DFT results

crystal & space group & system & theory & surface energy [J/m²] \\
\hline
Si2CGe & P3m1 & (11-20) surface, 5.3 Å film & PET-OMat-S (machine-learned potential) & 1.0 \\
(100)-oriented intermetallic TaW surface & Cmmm, No. 65 & 4.9 Å film & GGA-PBE & 3.4 \\